Simulation summary

According to HSE06, Au_Si in Si (charge 0, spin 1/2, about C1 symmetry, nucleus: Si with 4 Si at 2.35 to 2.36 Å, 3.81 Å from the atom with the most spin) (remark: not the lowest state that a search found; the ground state is unsure; the isotropic part lacks core polarization) has a ²⁹Si A-tensor principal component of least magnitude of -15.2 MHz, a ²⁹Si A-tensor principal component of second-largest magnitude of -15.8 MHz and a ²⁹Si HF tensor principal value Aii (largest in magnitude) of -29.4 MHz.
According to HSE06, C_N–Ge_Si in beta-N4Si3 (charge 0, spin 1/2, on the N site with 3 Si at a mean 1.73 Å, about Cs symmetry, nucleus: Si with 4 N at 1.72 to 1.75 Å, 3.45 Å from the atom with the most spin, mean of 2 alike) (remark: the isotropic part lacks core polarization) has a ²⁹Si A-tensor principal component of least magnitude of 1.53 MHz, a ²⁹Si A-tensor principal component of second-largest magnitude of 2.92 MHz and a ²⁹Si HF tensor principal value Aii (largest in magnitude) of 2.97 MHz.
At the HSE06 level, V_Si in 4H-CSi (P63mc, #186) (4H polytype, charge -3, spin 1/2, on the quasi-cubic site of Si, about Cs symmetry, nucleus: Si with 4 C at 1.83 to 1.91 Å, 1.83 Å from the atom with the most spin, mean of 2 alike) (remark: the isotropic part lacks core polarization) shows a ²⁹Si A-tensor principal component of least magnitude of 31.6 MHz, a ²⁹Si A-tensor principal component of second-largest magnitude of 31.9 MHz and a ²⁹Si HF tensor principal value Aii (largest in magnitude) of 33.9 MHz.
According to HSE06, As_Si–O_i in alpha-quartz O2Si (charge 0, spin 1/2, about C1 symmetry, nucleus: Si with 4 O at 1.61 to 1.62 Å, 3.02 Å from the atom with the most spin) (remark: the isotropic part lacks core polarization) has a ²⁹Si A-tensor principal component of least magnitude of 0.50 MHz, a ²⁹Si A-tensor principal component of second-largest magnitude of 0.55 MHz and a ²⁹Si HF tensor principal value Aii (largest in magnitude) of -0.87 MHz.